First-principles data

At the MS-PBEl level, Al3CuNi (P3m1) shows a N(E) within ~0.4 eV of E_F of 0.200 states/eV per atom. At the r²SCAN level, a gold-for-beryllium substitution (site 1 of 3) in Be3SeTe5Zn3 (P3m1) (1 in 9) shows a unit cell dimension a of 4.110 Å, a unit cell dimension c of 20.51 Å, an average distance from the impurity site to the 4 nearest atoms of 2.676 Å and a volume change per atom of 1.343 %.